First-principles data

AM05 predicts that inverse spinel ferrosoferric oxide (at a pressure of 10 GPa) (remark: doubtful: the run may have ended in a false, metastable or unconverged electronic or spin state) has a magnetization M of 1.61 μ_B/atom. As measured, Fe3O4 (cubic, Fd-3m) at ambient pressure has a saturation moment per atom of 0.571 μB.
r2SCAN+rVV10 gives MnPt8 (I4/mmm, #139) a magnetization M of 0.59 μ_B/atom.
DFT-HSE06 predicts that Pt2RhCu3 (P4/mmm, #123) has a magnetization M of 0.25 μ_B/atom.
PBEsol+U gives CsRbNiO2 (Cmcm, #63) a magnetization M of 0.40 μ_B/atom.
DFT-r2SCAN predicts that CoMo3 (Immm, #71) (uniaxial [001] strain of +1%, laterally clamped) has a magnetization M of 0.54 μ_B/atom.
r2SCAN+rVV10 predicts that TiAl3-type VPd3 (strained +1.5% in shear between [100] and [001]) has a magnetization M of 0.31 μ_B/atom.
PBEsol+SOC gives GdInAl3 (I4mm, #107) (remark: not the ground state) a magnetization M of 1.38 μ_B/atom.
DFT-PBEsol predicts that manganese disulphide (MnS2) (Pa-3, #205) has a magnetization M of 0.33 μ_B/atom.
WC gives MgCdCu2O4 (R3m, #160) (remark: doubtful: the run may have ended in a false, metastable or unconverged electronic or spin state) a magnetization M of 0.00 μ_B/atom.
r2SCAN+rVV10 gives Rh2CuNi3 (Cmmm, #65) a magnetization M of 0.69 μ_B/atom.
WC predicts that WFe2Ni (P4/mmm, #123) (at a pressure of 7.5 GPa) has a magnetization M of 0.41 μ_B/atom.
DFT-PBEsol predicts that ScRuNiGa (F-43m, #216) (in the ScRuNiAl lattice) has a magnetization M of 0.00 μ_B/atom.
DFT-PBEsol gives SiRu2O6 (P-31m, #162) a magnetization M of 0.08 μ_B/atom.
DFT-HSE06 gives AcCuTeO6 (P312, #149) a magnetization M of 0.22 μ_B/atom.
PBEsol+SOC gives SrCaMn4Ge4 (Cmmm, #65) a magnetization M of 1.26 μ_B/atom.
LDA+SOC gives chi-WCo3 (-1% [0001] uniaxial strain) a magnetization M of 0.14 μ_B/atom.
HISS gives CoSnCl5F (P1, #1) (at a pressure of 1 GPa) a magnetization M of 0.38 μ_B/atom.
DFT-r2SCAN gives monoclinic nickel tungsten oxide (ε_biax = +2% in the (001) plane) (remark: not the ground state) a magnetization M of 0.33 μ_B/atom.
DFT-r2SCAN predicts that WFe4 (Fmmm, #69) has a magnetization M of 1.81 μ_B/atom.
DFT-r2SCAN predicts that HfMnAu4 (P4/mmm, #123) has a magnetization M of 0.70 μ_B/atom.
DFT (LDA) gives CaRhCoP2 (I-4m2) a magnetization M of 0.00 μ_B/atom.
DFT-HSE06 gives infinite-layer LaNiO2 (ε_biax = -2.4% in the (001) plane) a magnetization M of 0.23 μ_B/atom.
HSE12s gives cobalt digermanide (CoGe2) (Pnnm, #58) (in the IrGe2 lattice) a magnetization M of 0.33 μ_B/atom.
PBEsol+SOC gives CoPt8 (I4/mmm, #139) (ε_biax = +1.5% in the (001) plane) a magnetization M of 0.43 μ_B/atom.
optB88-vdW+U predicts that PdFeOTe (P4/nmm, #129) (uniaxial [110] strain of -1.5%, laterally clamped) has a magnetization M of 1.03 μ_B/atom.
DFT (LDA) gives RbErTe2 (R-3m, #166) (in the KErTe2 lattice) a magnetization M of 0.71 μ_B/atom.
HISS gives VFeSb (P6_3/mmc, #194) (uniaxial [1-100] strain of +3%, laterally clamped) (remark: doubtful) a magnetization M of 0.99 μ_B/atom.
SOGGA predicts that V2ZrS5Te (P3m1, #156) has a magnetization M of 0.17 μ_B/atom.
DFT (LDA) gives VAuAl (P6_3/mmc, #194) (remark: not the ground state) a magnetization M of 0.52 μ_B/atom.
SCAN+rVV10 gives LiRuBr4 (I-4) (remark: doubtful: a missing or small moment may come from starting with too little spin, or none) a magnetization M of 0.17 μ_B/atom.
BEEF-vdW gives EuAgTeF (P4/nmm) a magnetization M of 1.75 μ_B/atom.
LDA+U predicts that CrGa2S4 (P-3m1, #164) has a magnetization M of 0.56 μ_B/atom.